Calculated properties

Calculations on CaLaAl2Si2 [P-6m2] with r²SCAN yield a ΔE_f of -0.57 eV atom⁻¹.
Calculations on K6PdTe2 [P-62m] with r2SCAN+rVV10 yield a ΔE_f of -0.75 eV atom⁻¹.
Calculations on CsGe3NbO9 [R32] with r²SCAN yield a net spin moment of 0.00 Bohr magnetons per atom.
With r²SCAN, we obtain for Cu2Bi2Te [P-3m1] a net spin moment of 0.00 Bohr magnetons per atom.
Calculations on HgNbO3 [P-31m] with r2SCAN+D4 yield a frequency of the lowest-lying optical mode of -93 cm⁻¹ and a frequency of the highest optical mode at the Γ point (LO–TO splitting included) of 734 cm⁻¹.
Calculations on SrRhAs [P213] with r2SCAN+rVV10 yield a net spin moment of 0.00 Bohr magnetons per atom.
Calculations on Rb2TiNF3 [Imm2] with r²SCAN yield an atomic volume of 17.3 Å3/atom.
With r2SCAN+rVV10, we obtain for Fe3Rh2Ge [P-3m1] a transport spin polarisation P_t of 87 %, an rms Fermi velocity of 5.38 10⁵ m/s, a minimum plasma energy ħω_p over all directions of 3.31 eV, a ρλ product of 15.9 10⁻¹⁶ Ω m², a ρ_0λ along the optimal transport axis of 13.1 10⁻¹⁶ Ω m² and a (ρλ)_max (worst axis) of 27.2 10⁻¹⁶ Ω m².
With r²SCAN, we obtain for NaCu2ZnS3 [R3m] a net spin moment of 0.00 Bohr magnetons per atom.
With the Bethe-Salpeter equation (on r2SCAN's bands), we obtain for Sn2OF2 [C2/m] (gap: G0W0) an E_b^BSE (lowest singlet exciton) of 0.352 eV, an E(first bright exciton) − E(S_1) of 0.000 meV, a total oscillator strength of the first bright excitonic transition of 2.24 per nm³, a first bright exciton's oscillator strength in its most strongly absorbed polarisation of 6.7 per nm³ and a ΔE_ST of 426.3 meV.
With Boltzmann equation in PET-MAD, on a structure that the potential relaxed and DFT didn't, we obtain for In2Se3 [C2] (temperature: 300) a κ_C/(κ_P + κ_C) at 300 K (phonon BTE, ML potential) of 3 %, a four-phonon scattering fraction for heat-carrying phonons at 300 K (BTE, MLIP) of 15 % and a phonon MFP at 50% of cumulative κ_L at 300 K from the Boltzmann transport equation with an MLIP of 59.1 nm.
With r²SCAN, we obtain for Ta2P [Pnnm] an atomic volume of 15.8 Å3/atom.